First-principles data

We ran r2SCAN+rVV10 on a free-standing (100) slab of antipolar orthorhombic (Pbca) Hf0.5Zr0.5O2 with 6 cation layers (indices based on a 10.0 × 5.2 × 5.1 Å unit cell, layered Hf/Zr ordering, 3 adsorbed H2O per face, 27 Å² surface cell) (remark: the same calculation in HSE06 missed its lab check; some molecules are loosely bound and turn easily; sensitive to the arrangement of H; the k-mesh can miss a band edge) and found that its E_vac − E_VBM(bulk) on the side with the higher vacuum level is 7.87 eV and its bulk-referenced IP of the surface with the lower vacuum energy is 6.49 eV. We ran one-shot HSE06 on r2SCAN+rVV10 orbitals and geometries on an isolated slab with 8 metal-atom layers built from bulk ferroelectric Pca21 ZrO2 in the (011) orientation (polar c axis, F⁻ adsorption on the positive face and F-for-O substitution on the negative face, 1 of each per 38 Å² surface cell) (remark: not checked against measurements; the k-mesh can miss a band edge) and found that its IP of the P+ surface is 8.91 eV, its ionization potential (IP) of the negative polar face is 6.95 eV, its χ (P⁺ surface) is 3.78 eV, its EA of the negatively polarized surface is 1.82 eV and its calculated band gap (counting any surface states) is 5.1 eV. When a free-standing HfO2 slab (parent phase: non-polar orthorhombic Pbcn, orientation: (100), cation layers: 8) (pristine surface, indexed using lattice parameters 4.9, 5.7 and 5.2 Å) is calculated with r2SCAN+rVV10 (remark: the same calculation in HSE06 missed its lab check; the k-mesh can miss a band edge), the ionization energy (IE) from the bulk VBM to the mean vacuum level of the two faces is 8.15 eV.